First-principles data

r2SCAN on r2SCAN+rVV10 geometries predicts that an F atom (bonded to W, and to 2 Hf of the surface; one of 2 alike) of intact adsorbed WF6 on pristine (001) facet of m-HfO2 (at a coverage of 0.95/nm²) (remark: the surface is metastable, as it has a lower form; at best metastable, as a reacted form is lower; a bond of the surface opens) has a Bader charge on F in the ground state of -0.74 e, a Bader charge of F with the core hole (hole charge included) of -0.04 e, a change in adsorbate Bader electron population from the ground state to the core-hole state (overestimates electron transfer) of 0.24 and a highest minus lowest initial-state F 1s core-level shift (CLS) among like atoms of 0.06 eV.
RPBE//rev-vdW-DF2 gives SiH3N(CH3)2 adsorbed on Si-terminated tetragonal MoSi2(112) precovered with 1.8 C6H6 per nm² (1.65 nm² cell) (remark: the same calculation in rev-vdW-DF2 missed its lab check on clean surfaces; an adsorbed state may be short-lived) an adsorption energy, with more negative values meaning stronger binding of 0.61 eV.
HSE06 predicts that a Sr_Al center in GaAl7N8 (Cm, no. 8) (chemically ordered alloy, 2a site, 4 N neighbors, mean bond length 1.90 Å) has a d_NN(Sr–N) at q = +2 of 2.26 angstrom, an off-center displacement of Sr (charge state +2) of 0.14 angstrom, a d_NN(Sr–N) at q = +1 of 2.28 angstrom, an off-center displacement of Sr (charge state +1) of 0.16 angstrom, a d_NN(Sr–N) at q = 0 of 2.29 angstrom and an off-center displacement of Sr (charge state 0) of 0.18 angstrom.
HSE06 predicts that the C_Si-H_i complex in zinc blende SiC (3C polytype, charge 0, spin 1/2, about C3v symmetry, nucleus: Si with 4 C at 1.87 to 1.95 Å, 3.06 Å from the atom with the most spin, mean of 6 alike) (remark: the isotropic part lacks core polarization) has a ²⁹Si principal hyperfine coupling constant (smallest in magnitude) of -9.11 MHz, an intermediate-magnitude principal value of the ²⁹Si hyperfine tensor of -9.80 MHz and a ²⁹Si principal hyperfine coupling constant of largest magnitude of -15.2 MHz.
r2SCAN predicts that polar orthorhombic (Pca21) HfO2 with Ba on 3.12% of the cation sites and Mo on 3.12% of the cation sites (cell and ions relaxed to zero stress, single Hf30BaMoO64 SQS cell) (remark: not checked against measurements; uncertain, as one strain is very soft) has a Hill bulk modulus, B_H of 178 GPa and a VRH shear modulus of 101 GPa.
HSE06 predicts that C on N's site next to Ge on Al's site in wurtzite AlN (P63mc) (charge +1, spin 1/2, about Cs symmetry, nucleus: Al with 3 N at 1.87 to 1.91 Å and 1 C at 1.97 Å, 1.97 Å from the atom with the most spin, mean of 2 alike) (remark: the isotropic part lacks core polarization) has an isotropic ²⁷Al HFCC of -17.0 MHz and an axial part b of the aluminum-27 hyperfine interaction (A∥ = A_iso + 2b) of 3.73 MHz.
r2SCAN ΔSCF on HSE06 geometries gives an N atom (bonded to 1 Al at 1.87 Å and 3 Ga at 1.92 to 1.95 Å; 3.1 Å from the defect's centre; 3.9 Å into the Al0.25Ga0.75N from the interface at the metal face (0001) of Al0.25Ga0.75N) at a Ga dangling bond (backed by three N) with Si in place of the Ga (charge +1; spin moment 1 μB; 0.8 Å into the Al0.25Ga0.75N from the interface at the metal face (0001) of Al0.25Ga0.75N) in a stack of SiO2/Al0.25Ga0.75N stack with interfaces on the polar Al0.25Ga0.75N faces (remark: atoms' shifts narrowly missed their lab check; one small model of the interface; the mean of any spin-split line) a N 1s CLS vs. the same atom with the defect absent of 0.48 eV.
RPBE ΔSCF on r2SCAN+rVV10 geometries predicts that an O atom (bonded to C and Ti, and to Mo of the surface; one of 2 alike) of intact adsorbed Ti(OiPr)4 on bare Mo(110) (coverage 0.65 per nm²) (remark: its lab check passed, but had no case like this) has an O 1s core-level binding energy (CLBE, Fermi-level reference, aligned to one measured peak) of 531.64 eV.
ωB97X-D3(BJ) predicts that the gas-phase reaction of VOCl3 with (CH3)2NNH2 giving VO(CH3N(CH3)NH)Cl2 and HCl has a singlet TS entropy relative to isolated reactants (T = 298 K, p = 1 bar) of -193.3 J/(mol K) and a zero-point energy correction to the activation enthalpy from separated reactants (singlet pathway) of -1.8 kJ mol⁻¹.
r2SCAN+rVV10 gives acetic acid adsorbed on α-quartz SiO2(10-10) with 7.6 vicinal silanols per nm² (molecular adsorbate, areal density 0.76 nm⁻²) a shortest O-H···O hydrogen bond length, from the adsorbate's H to the acceptor of 1.63 angstrom, a largest adsorption-induced change in O-H bond length of 0.036 angstrom, a largest adsorption-induced change in C-O bond length of -0.013 angstrom and a largest change in C–C bond distance upon adsorption of -0.006 angstrom.
HSEsol predicts that the La_Zr-H_i complex in zircon (ZrSiO4) (ground-state structure at each charge state q) (remark: the pair may not be bound; not checked against measurements) has a transition level (0/2−) above E_v of 5.04 eV, a rate of change with pressure of E_T − E_V for the (0/-2) level of 5 meV/GPa and a pressure dependence of the (0/-2) level depth below E_C, d(E_C − E_T)/dP of 21 meV/GPa.
HSE06 predicts that a Mo_Zn center in zinc blende ZnSe (remark: less sure for a partly filled d or f shell; the host's gap may be too narrow) has a double donor level (2+/+) above E_v of 0.74 eV and a double donor level (2+/+) below E_c of 1.68 eV.
optB88-vdW//rev-vdW-DF2 predicts that cyclo[C(CH)CHCHCHCH]_ad → CHCHCHCHCCH_ad on the (100) surface of Ir (remark: not checked against measurements) has a reaction energy at infinite separation of the adsorbed species of -0.37 eV.
r2SCAN+rVV10 predicts that antipolar orthorhombic (Pbca) HfO2 with Y on 12.5% of the cation sites and compensating vacancies on 3.12% of the O sites (clamped to the polar phase's (001) plane at 0% biaxial strain, in its own lowest orientation, one quasi-random Hf28Y4O62 cell) (remark: not checked against measurements) has a smallest pseudocubic lattice constant of 5.057 angstrom, an intermediate pseudocubic lattice constant of 5.103 angstrom and a longest pseudocubic lattice constant of 5.244 angstrom.
r2SCAN+rVV10 gives Si(OEt)4 adsorbed on bare hexagonal La2O3(0001) (molecular adsorbate, areal density 0.83 nm⁻²) an E_def,surf of 0.31 eV, a distortion energy of the adsorbate, E_dist,ads of 2.61 eV, an interaction term of the adsorption energy, with adsorbate and surface in their deformed geometries of -5.35 eV and a dispersion component of the adsorption energy from the nonlocal correlation functional of -0.79 eV.
r2SCAN-D4/SMD//B3LYP-D4 with no outer waters predicts that the aqueous conversion of [Y(C5H7O2)(OH)(H2O)5]⁺ (square antiprismatic, singlet, ligand bound by 2 carbonyl O) to [Y(C5H7O2)(OH)(H2O)3]⁺ (octahedral, singlet, ligand bound by 2 carbonyl O) (balanced by liquid water; ligand, in any protonation state: acetylacetonate) (remark: not checked against measurements) has a standard Gibbs energy change at 25 °C of 12.5 kJ mol⁻¹.